Computed values

DFT (r2SCAN) run on ThMn₂Al₃ (space group P6/mmm) finished: max. atomic moment = 3.42 μ_B, saturation magnetization = 0.72 T, spin polarization ratio at the Fermi energy (absolute value) = 47 %, ferromagnetic stabilization energy relative to the lowest competing magnetic order = 68 meV per magnetic atom
hybrid DFT (HSE06) run on RaPbBr4 (space group P4/mmm) finished: calculated VBM–CBM gap = 3.50 eV
an independent-particle absorption spectrum (r2SCAN+rVV10, shifted to HSE06's gap) run on LiBaAs (space group P-6m2) finished: ion-clamped dielectric constant within the independent-particle approximation (IPA) = 8.18, independent-particle birefringence Δn in the long-wavelength limit = 0.349, zero-frequency IPA refractive index n(0) = 2.86, polarization-dependent absorption edge shift = 0.85 eV, calculated offset of the absorption edge above Eg = 0.02 eV
G0W0 with spin-orbit coupling run on Cd₃PI₃ (space group Pm) finished: calculated VBM–CBM gap = 2.49 eV
DFT (r2SCAN) run on Ca₂Ni₂H₃ (space group R3̄m) finished: density ρ = 3.97 g cm⁻³, decomposition energy ΔEd (compound minus competing phases) = 131 meV/atom, cohesive energy Ec = 3.26 eV atom⁻¹, D(EF) = 0.35 per eV per atom
optB86b-vdW run on K₂CaH₂I₂ (space group I4/mmm) finished: enthalpy of formation = -1.04 eV atom⁻¹
DFT (r2SCAN) run on ZrCuAl (space group Imma) finished: enthalpy of formation = -0.46 eV atom⁻¹
r2SCAN+D4 run on Sb₂O₂(SO₄) (space group C2), orbitals: O S Sb finished: Sb p contribution to the monolayer conduction band minimum = 71 %
hybrid DFT (HSE06) run on Na2Zn3As2Te (space group P63mc) finished: calculated VBM–CBM gap = 1.33 eV
DFT (r2SCAN) run on YRh2B6 (space group Immm) finished: enthalpy of formation = -0.42 eV atom⁻¹
r2SCAN+rVV10 run on OsGaAl (space group P4/nmm) finished: calculated VBM–CBM gap = 0.28 eV
r2SCAN+rVV10 run on Ra₃SiO (space group Pnma) finished: total magnetic moment per atom = 0.00 μB/atom
r2SCAN, of the electrons alone run on Li₅I₂Br₃ (space group Cmc2₁) finished: optical birefringence = 0.012, refr. index = 1.689
Boltzmann equation in PET-MAD, on a structure that the potential relaxed and DFT didn't run on CaIn₂Te₄ (space group P4/nbm), temperature: 300 finished: wave-like tunneling fraction of κL at room temperature from the Boltzmann transport equation with a machine learning potential = 14 %, Γ_4ph/Γ_total of heat-carrying modes (300 K, BTE, ML potential) = 13 %, cutoff MFP giving half of the total lattice thermal conductivity at room temperature by the BTE with a machine-learned force field = 8.8 nm
r2SCAN+rVV10 run on HfB (space group Cmcm) finished: volume per atom = 12.8 Å³/atom
DFT (PBEsol) run on V₂CrB₆ (space group P6/mmm) finished: enthalpy of formation = -0.66 eV atom⁻¹